First-principles data

Li2BaCd2Ge2 (R-3m, #166) | r2SCAN | calculated band gap Eg: 0.00 eV
NaIrCdH6 (F-43m) | at 0 K, r²SCAN | maximum clamped Pockels coefficient r^S: 12.30 pm/V | maximum clamped electro-optic figure of merit n³r: 121.4 pm/V | largest clamped electro-optic figure of merit n³r/ε with ε along the field: 6.18 pm/V
Hg2TaOF5 (P1) | r²SCAN+rVV10 | mean atomic volume: 16.6 Å³/atom
VMo11 (Immm) | r2SCAN | formation energy from the elements: -0.04 eV/atom
BaAlSi (P6_3/mmc, #194) | linear response in PBEsol | electron-phonon coupling constant λ: 0.58
TlNbOI4 (C2) | r²SCAN+rVV10 | calculated band gap Eg: 0.64 eV
BiPO4 (I-42m, #121) | r2SCAN | formation energy from the elements: -2.06 eV/atom; vs observed: BiPO4 (monoclinic, P21/c): formation enthalpy = -1173 kJ/mol, or -2.026 eV/atom
Cs2W2O7 (Cmce, #64) | r²SCAN, of the electrons alone, at long wavelengths | refractive index: 1.718 | birefringence: 0.131
Ba2PtH2S (P-6m2, #187) | r2SCAN | mean atomic volume: 24.2 Å³/atom
NaY2PS2 (P-3m1, #164) | r2SCAN | mean atomic volume: 22.8 Å³/atom
Sc3TcAl3Ge2 (P-62m) | linear response in PBEsol | electron-phonon coupling constant λ: 0.34
Hg2Sb2HBr (R3m, #160) | HSE06 with spin-orbit coupling | HSE06+SOC band gap: 0.40 eV
CsHgSbSe3 (Cmc21) | r²SCAN+rVV10 | formation energy from the elements: -0.63 eV/atom
GeCl2 (Pnma, #62) | HSE06 | calculated minimum direct energy gap: 3.92 eV
Tl4BSe3Cl (R3m, #160) | r2SCAN | net spin moment: 0.00 Bohr magnetons per atom
Ta2Ni3Pt3 (P2_1/m, #11) | r2SCAN | formation energy from the elements: -0.56 eV/atom